First-principles data

formula  symmetry  case  functional  remark  result
aqueous reaction in which ethaneperoxoic acid oxidizes SiH3-H at its Si–H bond  -  3 extra explicit waters, c(etchant) = 1 mol/L, oxidation in one step  ωB97M-V/C-PCM//B3LYP-D4  this method missed its lab check  ΔG‡(25 °C, largest rise from reactants or any earlier minimum) 146.5 kJ mol⁻¹; log10(k_Eyring/s⁻¹) per bond at 25 °C with 1 mol/L etchant -12.9
PH3* on Si-terminated CoSi2(111)  -  -  optB88-vdW//rev-vdW-DF2  the same calculation in rev-vdW-DF2 missed its lab check  binding energy to the surface (negative if bound) -1.16 eV
amorphous In-Ga-Zn oxide (In:Ga:Zn = 1:3:2)  -  O atom (neighbours Ga at 1.91 Å (which has 4 O), Zn at 2.00 Å (4 O), In at 2.16 Å (4 O), Zn at 2.22 Å (4 O); 3.09 Å from the defect) at an O vacancy holding one H (charge 0; as H on metal; the missing O was bonded to 2 In and 1 Ga; nearest metals In at 1.7 Å, In at 2.0 Å, Ga at 2.2 Å, Zn at 3.4 Å and Zn at 3.5 Å)  r²SCAN  not checked against measurements; a learned potential made the glass; this form is never the stable one in HSE06  one-third of the trace of the ¹⁷O hyperfine tensor -43.3 MHz; ¹⁷O HFC tensor principal value of least magnitude -37.2 MHz; principal value of A(¹⁷O) with the second-largest magnitude -37.4 MHz; principal ¹⁷O HFCC (largest in magnitude) -55.4 MHz
gas-phase reaction NiCl2(PMe3)2 → NiCl(PMe3)2 + Cl  -  -  PBE0-D3(BJ)  a ground state's spin is unsure  Ni-Cl internuclear distance to the outgoing ligand in the undissociated reactant 2.158 Å; total Wiberg-Mayer bond order to the dissociating ligand 0.46; compliance-based force constant of the bond that breaks 171 N/m; q_Bader(leaving ligand) in the reactant -0.61 e; De to unrelaxed fragments 373 kJ mol⁻¹
water-solvated [Zr(C3H4O3)(OH)2(H2O)3] complex  -  distorted pentagonal bipyramidal, singlet, ligand bound by 1 alcohol O and 1 carboxyl O; ligand, in any protonation state: L-lactate  B3LYP-D4/C-PCM with no outer waters  -  maximum harmonic frequency ω_max 3827 cm⁻¹
an isolated pair of neutral Ne and Ru atoms  -  lowest electronic state found  scalar-relativistic r2SCAN  -  splitting between the two lowest-energy electron configurations found (R = 1.3 Å) 0.41 eV; splitting between the two lowest-energy electron configurations found (R = 1.4 Å) 0.04 eV; splitting between the two lowest-energy electron configurations found (R = 1.5 Å) 0.09 eV; splitting between the two lowest-energy electron configurations found (R = 1.6 Å) 0.07 eV; splitting between the two lowest-energy electron configurations found (R = 1.8 Å) 0.10 eV; splitting between the two lowest-energy electron configurations found (R = 2 Å) 0.12 eV
GaAs (space group F-43m) doped with 3.4×10²⁰ cm⁻³ C occupying 1.56% of the As sublattice  -  periodic charge-neutral doping, pristine r2SCAN lattice constants, SOC not included  TASK on r2SCAN geometries  not checked against measurements  cell volume times rms matrix element of the dopant potential between valence states separated by 0.48 Å⁻¹ and lying 0.20 eV from the band edge 9 eV Å³
amorphous Ta2O5 surface with an OH density of 4.7 nm⁻²  -  reaction O-H* + MoOF4 → O-MoF4(OH)*, A = 1.27 nm² per cell  r2SCAN+rVV10  this method missed its lab check on barriers; a lower path may exist; a proton moves first, over the path's highest saddle; includes a surface proton's move; one patch of a glass that a learned potential made; other bonds change too; the slab has a lower form  energy barrier with respect to the adsorbed state 0.37 eV
O vacancy with added H and F near the interface of amorphous Al2O3 on bixbyite In2O3(001)  -  0.0 Å away from interface 1, within the bixbyite In2O3  HSE06  one site in one model; shallow levels aren't counted  charge state q of lowest formation energy for EF from VBM to CBM of bixbyite In2O3 2 e
c-BN  -  arsenic-on-boron substitution, atoms exchanged with reservoirs of the pure elements  HSE06  not checked against measurements  formation energy for EF in the middle of the band gap 9.84 eV; most stable charge state with the Fermi level at midgap 2 e; formation energy in the +2 charge state with the Fermi level at the valence band maximum 4.05 eV; formation energy in the +1 charge state with the Fermi level at the valence band maximum 8.01 eV; formation energy in the 0 charge state with the Fermi level at the valence band maximum 12.32 eV
Sc-Ta co-doped m-Hf0.5Zr0.5O2 (P21/c), 3.12 cat% Sc and 3.12 cat% Ta  -  stress-free, Hf15Zr15ScTaO64 SQS supercell, one configuration  r2SCAN+rVV10  -  Ta effective coordination number 6.6; average bond length of Ta 2.043 Å; O effective coordination number 3.4; average bond length of O 2.131 Å
4H-SiC  P63mc  silver-on-carbon substitution, polytype 4H, site C_h, q = +3, carrier scattering excluded, direction-averaged  r2SCAN + T-matrix and Boltzmann transport  this method missed its lab check on dopants that give free carriers; the defect's scattering is probably a little low; rough, as it's largely extrapolated to long waves  κph (T = 300 K, n_def = 1 × 10²¹ cm⁻³) 34.7 W/(m·K)
tungsten substituted for niobium at the 180° domain wall on the (11-20) plane of LiNbO3 (space group R3c)  -  Y domain wall, defect in charge state +1 at fractional (0.5, 0.5, 0.5) of the non-polar rhombohedral parent cell, 82 Å² of wall area per defect  PBEsol on r2SCAN+rVV10 geometries  not checked against measurements; uncorrected for its images' field, which can attract the wall  Eb (wall step through the defect, easier direction) 0.156 eV; domain-wall step barrier through the defect, harder direction 0.157 eV; Ea for domain-wall motion past the defect (overall, easy direction) 0.227 eV; overall migration barrier of the domain wall past the defect in the harder direction 0.229 eV
bare wurtzite ZnO(10-10) surface  -  O atom (in ClMoO2; bonded to Mo) of the adsorbed product of the step MoO2Cl2 → MoO2Cl* + Cl*, adsorbed at a surface density of 0.75 × 10¹⁴ per cm²  r2SCAN ΔSCF on r2SCAN+rVV10 geometries  not checked against measurements; the product may have lower forms; less sure, as electrons probably drifted into a level that the hole pulls down  EB(O 1s) − EB(O 1s, O bonded to Mo in MoO2Cl2 gas) -1.93 eV; screening contribution to the O 1s binding energy shift with respect to O bound to Mo in gaseous MoO2Cl2 -1.68 eV
reaction RuCp2* + O* → Ru(cyclo[CCHCHCHCH])(Cp)* + OH* on Ru(10-11)  -  -  harmonic transition-state theory on r2SCAN+rVV10//rev-vdW-DF2  the same calculation in rev-vdW-DF2 missed its lab check on barriers  common logarithm of the rate constant of the forward reaction in s⁻¹ per site, at 200 °C and unit coverages 2.7; common logarithm of the rate constant of the forward reaction in s⁻¹ per site, at 300 °C and unit coverages 4.5; common logarithm of the rate constant of the forward reaction in s⁻¹ per site, at 400 °C and unit coverages 5.7; log10 of the backward rate constant in site⁻¹ s⁻¹ at 300 °C and unit coverages -18.2
cyclo[C(CH2CH3)(SiCl3)CHCHCHCH]* decomposition to (EtCp)* and SiCl3* over Ni-terminated δ-Ni2Si(100) (indexed with b < a < c)  -  -  rev-vdW-DF2  this method missed its lab check; only an estimate, as no saddle converged  intrinsic activation energy of the surface step, from the adsorbed reactant 1.69 eV; ETS − E(gas-phase reactant) -0.34 eV
methylated amorphous SiO2 (a model of SiOCH), with 2.8 Si-CH3 and 1.4 OH per nm²  -  reaction [CHO2]* + Ru(tmm)(CO)3 → [CHO2]Ru(tmm)(CO)2* + CO (Ru(tmm)(CO)3 = tricarbonyl(trimethylenemethane)ruthenium) at a full inhibitor layer of HCOOH (bound by HCOOH + OH* → CHO2* + H2O; 1.4 per nm²), less one molecule per cell,, 1.45 nm² cell  ωB97M-V//r2SCAN+rVV10  not checked against measurements; from a constrained structure, not a true saddle; one patch of a glass that a learned potential made; the slab may have a lower form  energy of the transition state with respect to the separated reactants 1.35 eV; energy barrier with respect to the adsorbed state 1.93 eV
gas-phase dissociative ionization e⁻ + SiMeCl3 → SiMeCl2⁺ + Cl + 2 e⁻  -  -  ωB97M-V//ωB97X-D3(BJ)  not checked against measurements  thermodynamic threshold energy at 0 K 12.01 eV
orthorhombic Hf1 P2  Pnma  DFT-r2SCAN optimised structure, b0 < a0 < c0  LAK + Boltzmann transport with a constant mean free path  not checked against measurements  relative resistivity change in a transverse magnetic field (orbital effect, averaged over three axes, B times mean free path of 100 T nm) 3.3 %; relative resistivity change in a transverse magnetic field (orbital effect, averaged over three axes, B times mean free path of 1000 T nm) 83 %; orbital contribution to the longitudinal magnetoresistance at Bλ = 100 T nm, averaged over x, y and z 1.8 %; orbital contribution to the longitudinal magnetoresistance at Bλ = 1000 T nm, averaged over x, y and z 24 %
gas-phase reaction Al(CH3CH(CH3)O)(CH3)2 + HOSiH2OSiH2OH → Al(OSiH2OSiH2OH)(CH3CH(CH3)O)(CH3) + CH4  -  path: direct proton transfer from the second OH; second reactant: a molecular model of a pair of neighbouring silanols; surface modeled: silica  r2SCAN-D4//ωB97X-D3(BJ)  not checked against measurements  enthalpy change at 298 K from the separated reactants to the singlet activated complex of step 2 of 2 -161.7 kJ mol⁻¹
wurtzite AlN with Gd on 33.3% of the cation sites  -  stress-free, one quasi-random Al32Gd16N48 cell, uniform polarization reversal through the layered hexagonal structure  PBEsol  not checked against measurements  ferroelectric switching energy barrier 208.9 meV per formula unit; ΔE between final and initial polarization states, E_final − E_initial, with dopants kept on their original sites 2.2 meV per formula unit
bare NiSi(010), in the setting Pnma, whose b is the shortest axis  -  surface Ni atom (bonded to 4 Si, and to I of the adsorbate; level with the adsorbate-free surface's top heavy atom; one of 4 alike) beside reacted SiI4 (split into I2Si (on Ni and Si) and 2 × I (on Ni and Si)), coverage 0.89 per nm²  r2SCAN ΔSCF on r2SCAN+rVV10 geometries  its lab check passed, but had no case like this; the thin slab distorts; the surface is metastable, as it has a lower form; its calibration, in a metal, may not carry over; other products may be lower  binding energy Eb of the nickel 2p3/2 level with respect to the Fermi energy after calibration to one experimental line 852.86 eV
V3B4  Immm  r2SCAN structure, axes a < b < c  LAK + Boltzmann transport with a constant relaxation time  the same calculation in r2SCAN missed its lab check on Hall coefficients for a constant mean free path  low-field Hall coefficient R0 for H ∥ a at T = 295 K -3.69 ×10⁻¹⁰ m³/C; normal Hall coefficient at 295 K (low field along b, negative for n-type conduction) -0.888 ×10⁻¹⁰ m³/C; 295 K low-field ordinary Hall coefficient (B along c, electrons negative, holes positive) -1.53 ×10⁻¹⁰ m³/C; direction-averaged initial slope dρ_H/dB of the ordinary Hall resistivity at 295 K (negative if electron-like) -2.04 ×10⁻¹⁰ m³/C
the gas-phase dissociative electron attachment e⁻ + B(allyl)Me2 → B(allyl)Me⁻ + CH3  -  -  r2SCAN-D4//ωB97X-D3(BJ)  not checked against measurements  thermodynamic threshold energy at 0 K 2.30 eV